DFT results

| Compound | Case | Functional | Remark | Result |
|---|---|---|---|---|
| Zr-doped (10-11)[1-210] symmetric tilt GB in hcp Ru | Ru-site substitution, d = 1.9 Å from the GB plane, GB area per solute 0.66 nm² | r²SCAN | this method missed its lab check | segregation energy relative to a substitutional site in bulk Ru (negative = favorable segregation) -0.07 eV |
| Mo at the coincidence interface of Ru(0001) with bcc Ta(110) | one solute atom per 0.76 nm², matched at 6:5 surface cells, rotated by 19.5°, Ta strained by 0.2% and -1.8% | PBEsol | not checked against measurements; an idealized interface, with no sites tried inside the Ta | lowest segregation energy, referenced to a substitutional site in bulk Ru (negative values favour segregation) -0.11 eV |
| Zr at the coincidence interface of Ru(0001) with β-Si3N4(0001) | substituting for Ru 0.4 Å from the interface plane, one solute atom per 1.58 nm², matched at 25:3 surface cells, rotated by 30°, Si3N4 strained by 2.6% and 2.6% | r²SCAN | not checked against measurements; an idealized interface, with no sites tried inside the Si3N4 | segregation energy relative to a substitutional site in bulk Ru (negative = favorable segregation) -1.77 eV |
| S at the coincidence interface of Ru(0001) with Ti-terminated TiN(111) | one solute atom per 1.01 nm², matched at 16:13 surface cells, rotated by 13.9°, TiN strained by 0.3% and 0.3% | r²SCAN | not checked against measurements; an idealized interface, with no sites tried inside the TiN | lowest segregation energy, referenced to a substitutional site in bulk Ru (negative values favour segregation) -1.88 eV |
| Ti at the Ru(0001)/N-terminated wurtzite AlN(000-1) coincidence interface | solute in place of Ru, 1.0 Å away from the interface plane, areal density one solute per 0.76 nm², 4:3 cell matching, rotation angle 30°, AlN in-plane strains of 0.5% and 0.5% | r²SCAN | not checked against measurements; an idealized interface, with no sites tried inside the AlN | segregation energy relative to a substitutional site in bulk Ru (negative = favorable segregation) -0.78 eV |